Computed values

r2SCAN predicts that Sr2AgHg in Amm2 has a zz component of the Hg electric-field-gradient tensor in its principal axis system of 9.91 ×10²¹ V/m², a η of the EFG at Hg of 0.32, a magnitude of C_Q(Hg) of 92.7 MHz and a highest NQR transition frequency for Hg of 47.2 MHz. r2SCAN gives Li5IrO6 in C2/m a zz component of the Ir electric-field-gradient tensor in its principal axis system of 5.10 ×10²¹ V/m², a η of the EFG at Ir of 0.18, a magnitude of C_Q(Ir) of 101 MHz and a highest NQR transition frequency for Ir of 50.6 MHz. r2SCAN gives ScPtZn2 in Pmmn a zz component of the Pt electric-field-gradient tensor in its principal axis system of 7.60 ×10²¹ V/m² and a η of the EFG at Pt of 0.14. r2SCAN gives Mg8Ir2Zn in C2/m a zz component of the Ir electric-field-gradient tensor in its principal axis system of -7.65 ×10²¹ V/m², a η of the EFG at Ir of 0.05, a magnitude of C_Q(Ir) of 151 MHz and a highest NQR transition frequency for Ir of 75.5 MHz. r2SCAN predicts that LaIrGa5 in P4/mmm has a zz component of the Ir electric-field-gradient tensor in its principal axis system of 2.08 ×10²¹ V/m² and a η of the EFG at Ir of 0.00. r2SCAN predicts that Ti2AuSn in P4/mmm has a zz component of the Au electric-field-gradient tensor in its principal axis system of -28.7 ×10²¹ V/m² and a η of the EFG at Au of 0.00. r2SCAN+rVV10 predicts that Np2AuSb4 in P-4m2 has a zz component of the Au electric-field-gradient tensor in its principal axis system of -0.37 ×10²¹ V/m², a η of the EFG at Au of 0.00, a magnitude of C_Q(Au) of 4.95 MHz and a highest NQR transition frequency for Au of 2.47 MHz. r2SCAN predicts that Y2PtGa in P2_1/m has a zz component of the Pt electric-field-gradient tensor in its principal axis system of 30.4 ×10²¹ V/m² and a η of the EFG at Pt of 0.11. r2SCAN gives NbVNiPt in Pmmm a zz component of the Pt electric-field-gradient tensor in its principal axis system of -10.0 ×10²¹ V/m² and a η of the EFG at Pt of 0.32. r2SCAN+rVV10 gives Cs2K2HgAs2 in R-3m a zz component of the Hg electric-field-gradient tensor in its principal axis system of -68.7 ×10²¹ V/m², a η of the EFG at Hg of 0.00, a magnitude of C_Q(Hg) of 643 MHz and a highest NQR transition frequency for Hg of 322 MHz. r2SCAN predicts that Zr2Mo3Ir in P6_3/mmc has a zz component of the Ir electric-field-gradient tensor in its principal axis system of -16.2 ×10²¹ V/m², a η of the EFG at Ir of 0.00, a magnitude of C_Q(Ir) of 319 MHz and a highest NQR transition frequency for Ir of 159 MHz. r2SCAN gives Ba3HfIr2O9 in P6_3/mmc a zz component of the Hf electric-field-gradient tensor in its principal axis system of 4.02 ×10²¹ V/m², a magnitude of C_Q(Hf) of 328 MHz, a highest NQR transition frequency for Hf of 70.3 MHz, a zz component of the Ir electric-field-gradient tensor in its principal axis system of 42.2 ×10²¹ V/m² and a η of the EFG at Ir of 0.00. r2SCAN predicts that BaAu in Pnma has a zz component of the Au electric-field-gradient tensor in its principal axis system of 11.4 ×10²¹ V/m² and a η of the EFG at Au of 0.77. r2SCAN predicts that Hf2ZrNiPt2Al3 in Amm2 has a zz component of the Hf electric-field-gradient tensor in its principal axis system of 12.6 ×10²¹ V/m², a η of the EFG at Hf of 0.62, a magnitude of C_Q(Hf) of 1026 MHz and a highest NQR transition frequency for Hf of 211 MHz. r2SCAN predicts that La4PdC in C2/c has a zz component of the Pd electric-field-gradient tensor in its principal axis system of -12.0 ×10²¹ V/m², a η of the EFG at Pd of 0.81, a magnitude of C_Q(Pd) of 192 MHz, a highest NQR transition frequency for Pd of 52.3 MHz and a η of the EFG at C of 0.07. r2SCAN gives Ir3PdGa4 in P4/mmm a zz component of the Pd electric-field-gradient tensor in its principal axis system of 0.07 ×10²¹ V/m², a η of the EFG at Pd of 0.00, a magnitude of C_Q(Pd) of 1.12 MHz and a highest NQR transition frequency for Pd of 0.335 MHz. r2SCAN predicts that CaNiN in P4/mmm has a zz component of the Ca electric-field-gradient tensor in its principal axis system of 6.09 ×10²¹ V/m², a η of the EFG at Ca of 0.00, a magnitude of C_Q(Ca) of 6.01 MHz, a highest NQR transition frequency for Ca of 1.29 MHz, a zz component of the Ni electric-field-gradient tensor in its principal axis system of -2.57 ×10²¹ V/m² and a η of the EFG at Ni of 0.00. r2SCAN+rVV10 predicts that BaAuBi2 in Cmcm has a zz component of the Au electric-field-gradient tensor in its principal axis system of 9.05 ×10²¹ V/m² and a η of the EFG at Au of 0.34. r2SCAN gives Mg5Au2In2 in Cmce a zz component of the Au electric-field-gradient tensor in its principal axis system of -15.5 ×10²¹ V/m², a η of the EFG at Au of 0.22, a magnitude of C_Q(Au) of 206 MHz and a highest NQR transition frequency for Au of 104 MHz. r2SCAN gives BaRhIrSi2 in I-4m2 a zz component of the Rh electric-field-gradient tensor in its principal axis system of 1.27 ×10²¹ V/m². r2SCAN predicts that La2IrSn8 in P4/mmm has a zz component of the Ir electric-field-gradient tensor in its principal axis system of 4.84 ×10²¹ V/m² and a η of the EFG at Ir of 0.00. r2SCAN predicts that Pt3In in P6_3/mmc has a zz component of the Pt electric-field-gradient tensor in its principal axis system of -5.26 ×10²¹ V/m² and a η of the EFG at Pt of 0.00. r2SCAN gives AuGe in Fddd a zz component of the Au electric-field-gradient tensor in its principal axis system of 9.35 ×10²¹ V/m², a η of the EFG at Au of 0.10, a magnitude of C_Q(Au) of 124 MHz and a highest NQR transition frequency for Au of 62.0 MHz. r2SCAN gives Ca2PtAu in P2_1/m a zz component of the Pt electric-field-gradient tensor in its principal axis system of 10.6 ×10²¹ V/m², a η of the EFG at Pt of 0.43, a zz component of the Au electric-field-gradient tensor in its principal axis system of 15.9 ×10²¹ V/m², a η of the EFG at Au of 0.75, a magnitude of C_Q(Au) of 211 MHz and a highest NQR transition frequency for Au of 115 MHz.